Computed values

Formula & Space group & Case & Theory & Net spin moment of the cell [μB] & Largest spin moment on one atom [μB] \\
\hline
Cd2SnO4 & Pbam & neutral Cd vacancy, 28-atom cell & PBE & 2 & 0.256 \\